We ran PBEsol + Boltzmann transport with a constant mean free path on half-Heusler MgCuSb (space group No. 216) (r2SCAN-relaxed structure) (remark: not checked against measurements) and found that its transverse orbital magnetoresistance Δρ/ρ at Bλ = 100 T nm (averaged over three axes) is 2.0 %, its transverse orbital magnetoresistance Δρ/ρ at Bλ = 1000 T nm (averaged over three axes) is 74 %, its longitudinal orbital magnetoresistance Δρ/ρ at Bℓ = 100 T nm, averaged over three axes is 1.3 % and its longitudinal orbital magnetoresistance Δρ/ρ at Bℓ = 1000 T nm, averaged over three axes is 22 %. We ran LAK + Boltzmann transport with a constant mean free path on Zr5Rh2In4 (space group No. 55) (r2SCAN-relaxed structure, c < a < b) (remark: not checked against measurements) and found that its transverse orbital magnetoresistance Δρ/ρ at Bλ = 100 T nm (averaged over three axes) is 5.3 %, its transverse orbital magnetoresistance Δρ/ρ at Bλ = 1000 T nm (averaged over three axes) is 130 %, its longitudinal orbital magnetoresistance Δρ/ρ at Bℓ = 100 T nm, averaged over three axes is 2.1 % and its longitudinal orbital magnetoresistance Δρ/ρ at Bℓ = 1000 T nm, averaged over three axes is 25 %. When Ca6Ag16N (space group No. 229) (r2SCAN-relaxed structure) is calculated with r2SCAN + SOC + Boltzmann transport with a constant mean free path (remark: not checked against measurements), the transverse orbital magnetoresistance Δρ/ρ at Bλ = 100 T nm (averaged over three axes) is 9.0 %, the transverse orbital magnetoresistance Δρ/ρ at Bλ = 1000 T nm (averaged over three axes) is 130 %, the longitudinal orbital magnetoresistance Δρ/ρ at Bℓ = 100 T nm, averaged over three axes is 5.8 % and the longitudinal orbital magnetoresistance Δρ/ρ at Bℓ = 1000 T nm, averaged over three axes is 59 %. When SrPtGe (space group No. 198) (r2SCAN-relaxed structure) is calculated with HSE06 + Boltzmann transport with a constant mean free path (remark: not checked against measurements), the transverse orbital magnetoresistance Δρ/ρ at Bλ = 100 T nm (averaged over three axes) is 1.1 %, the transverse orbital magnetoresistance Δρ/ρ at Bλ = 1000 T nm (averaged over three axes) is 45 %, the longitudinal orbital magnetoresistance Δρ/ρ at Bℓ = 100 T nm, averaged over three axes is 0.58 % and the longitudinal orbital magnetoresistance Δρ/ρ at Bℓ = 1000 T nm, averaged over three axes is 11 %.